[r2SCAN+rVV10] C18H14O4S3 (P21): avg. Bader charge (C) = -0.07 e, avg. Bader charge (H) = 0.08 e, avg. Bader charge (O) = -1.35 e, avg. Bader charge (S) = 1.86 e
[r²SCAN] LaSF (P-6m2): avg. Bader charge (La) = 2.11 e, avg. Bader charge (S) = -1.30 e, avg. Bader charge (F) = -0.81 e
[r2SCAN+U] Na2MnFe2(PO4)3 (C2/c): avg. Bader charge (Na) = 0.90 e, avg. Bader charge (Mn) = 1.60 e, avg. Bader charge (Fe) = 1.81 e, avg. Bader charge (P) = 3.88 e, avg. Bader charge (O) = -1.55 e
[r²SCAN] V-Ni-Ag compound V₂Ni₉Ag (P4/mmm): avg. Bader charge (V) = 1.16 e, avg. Bader charge (Ni) = -0.24 e, avg. Bader charge (Ag) = -0.17 e
[r2SCAN+U+rVV10] RbCoMoCl6 (C2): avg. Bader charge (Rb) = 0.89 e, avg. Bader charge (Co) = 1.28 e, avg. Bader charge (Mo) = 1.76 e, avg. Bader charge (Cl) = -0.66 e
[r2SCAN+U] copper cobalt vanadium oxide (CuCoV₄O₁₂) (P1): avg. Bader charge (Cu) = 1.34 e, avg. Bader charge (Co) = 1.52 e, avg. Bader charge (V) = 2.31 e, avg. Bader charge (O) = -1.01 e
[r2SCAN+U+rVV10] iron chloride (FeCl₆) (P1̄): avg. Bader charge (Fe) = 1.68 e, avg. Bader charge (Cl) = -0.28 e
[r²SCAN] yttrium silicide (Y₄Si₇) (Pmm2): avg. Bader charge (Y) = 1.61 e, avg. Bader charge (Si) = -0.92 e